{"compound": "HgMg2O3", "space_group": "Cmcm", "method": "PET-OMat-S (machine-learned potential)", "polycrystalline shear modulus in the Voigt-Reuss-Hill approximation [GPa]": 47.09, "VRH Young's modulus [GPa]": 125.4, "ν_VRH": 0.332, "longitudinal wave velocity of the polycrystalline aggregate [km s⁻¹]": 5.176, "transverse acoustic velocity v_T in polycrystalline form [km s⁻¹]": 2.598, "Debye temperature from elastic constants [K]": 381.1}
{"compound": "BrCd2ClF4Rb2", "space_group": "I4mm", "method": "DFT (PBEsol)", "polycrystalline shear modulus in the Voigt-Reuss-Hill approximation [GPa]": 9.14, "VRH Young's modulus [GPa]": 24.99, "highest phonon frequency at q = 0 for the cell used in the calculation [cm⁻¹]": 412.6, "alloy formation enthalpy from the P4mm parent compounds RbCdF2Cl and RbCdF2Br [meV per atom]": 2.486, "ν_VRH": 0.367, "longitudinal wave velocity of the polycrystalline aggregate [km s⁻¹]": 3.230}
{"compound": "Ir4SrY", "space_group": "F-43m", "method": "PET-OMat-S (machine-learned potential)", "bulk modulus [GPa]": 168}
{"compound": "NiPd2Sc3", "space_group": "P4/mmm", "method": "DFT-LDA", "average volume per atom [Å³ per atom]": 16.2}